First-principles data

1. γ-CsPbI3 (Pnma), +1.5% biaxial strain in the (001) plane: PBEsol+D3(BJ) theoretical minimum direct band gap 2.438 eV
2. NiS2F2 (C2/m): r2SCAN+rVV10 enthalpy of formation -1.1 eV/atom